First-principles data

## polar orthorhombic (Pca21) ZrO2 with N on 1.56% of the anion sites and F on 1.56% of the anion sites, stress-free, Zr32O62NF cell, lowest unconstrained path found for polarization reversal in 32 formula units
HSE06 on r²SCAN+rVV10 geometries results
remark: not checked against measurements; its saddle is one of uniform reversal
switching barrier: 41.0 meV per formula unit

## amorphous Ga-Zn mixed oxide with a molar Ga-to-Zn ratio of 1:1, Ga atom (bonded to 4 O; 3.12 Å from the defect) at an O vacancy holding one H (charge -1; as H on metal; the missing O was bonded to 2 Ga and 1 Zn; nearest metals Ga at 1.4 Å, Ga at 2.0 Å, Zn at 2.0 Å, Ga at 3.3 Å and Ga at 3.5 Å)
r²SCAN results
remark: not checked against measurements; a learned potential made the glass; metals trap two of the electrons; includes a lasting rearrangement of the glass; without the cell's charged background, about 0.2 eV higher per unit of positive charge; with the core hole its sign may differ
initial-state Ga 1s binding-energy shift (relative to its element's mean in the defect-free film): -0.04 eV
initial-state Ga 1s binding-energy shift (relative to the same atom without the defect): 0.01 eV

## initially clean Al(111) surface with O at a coverage of 14.5 × 10¹⁴ cm⁻², recoil ejection of Al from the surface, Al launched straight out along the surface normal, 9×Al-Al + 3×Al-O bonds, 0.72 Å under the highest atom, A = 0.83 nm², T = 0 K
r²SCAN molecular dynamics results
remark: not checked against measurements
outward kinetic energy left to the Al once it has escaped (estimated after a recoil of 10.19 eV): 0.10 eV
outward kinetic energy left to the Al once it has escaped (estimated after a recoil of 11.59 eV): 2.08 eV

## alpha-cristobalite SiO$_2$ (101) surface, single silanol coverage 4.9 /nm², reaction O-SbCl2* + H2S → O-SbCl(SH)* + HCl (co-reactant's ligand exchange; following O-H* + SbCl3 → O-SbCl2* + HCl; the grafted Sb is bonded to one O of the surface), slab model with a 1.63 nm² lateral cell
transition-state theory on HSE06-D3(BJ)//r²SCAN+rVV10 results
remark: r2SCAN+rVV10 missed its lab check on barriers; a higher saddle may lie on the way; the products lie above the transition state
log10 of the rate constant of crossing the barrier in s⁻¹ (from the adsorbed state, 300 °C): 5.2
log10 of the rate constant of crossing the barrier in s⁻¹ (from the adsorbed state, 400 °C): 6.0

## splitting of chemisorbed CH$_4$ into adsorbed CH$_3$ and a hydrogen adatom on Al-terminated NiAl(100)
rev-vdW-DF2 results
remark: not checked against measurements
reaction energy (each species adsorbed separately): -0.66 eV

## amorphous multicomponent oxide with In, Ga and Zn cations in a mole ratio of 3:2:1, O atom (bonded to 1 Ga and 2 Zn; 3.31 Å from the defect) at an O vacancy holding one H (charge +1; as H on metal; the missing O was bonded to 2 In, 1 Ga and 1 Zn; nearest metals In at 2.0 Å, In at 2.1 Å, Ga at 2.7 Å, Zn at 2.9 Å and Zn at 3.0 Å)
HSE06 on r²SCAN geometries results
remark: such values missed their lab check; a learned potential made the glass
quadrupole coupling C_Q of ¹⁷O: 5.30 MHz

## tungsten trioxide (space group P2$_1$/c), point defect $\mathrm{Au_{W}}$
HSE results
remark: this charge state isn't settled
distance from the Au atom to its nearest neighbour, O (charge +1): 1.92 Å
displacement of the Au atom from the lattice site (charge +1): 0.74 Å
distance from the Au atom to its nearest neighbour, O (charge 0): 1.92 Å
displacement of the Au atom from the lattice site (charge 0): 0.73 Å
distance from the Au atom to its nearest neighbour, O (charge -3): 1.94 Å
displacement of the Au atom from the lattice site (charge -3): 0.32 Å

## AlH(CH$_3$)$_2$* dissociation to Al(CH$_3$)$_2$* and H* on the Al/Sc-terminated Al$_3$Sc(111) surface at a preadsorbed I coverage of 5.2 nm⁻², slab area 1.16 × 10⁻¹⁴ cm² per cell
r²SCAN+rVV10//rev-vdW-DF2 results
remark: the same calculation in rev-vdW-DF2 missed its lab check on clean surfaces' barriers; the layer rearranges into a higher form than its reference, and a lower one may exist
reverse activation barrier from the separately adsorbed products: 0.47 eV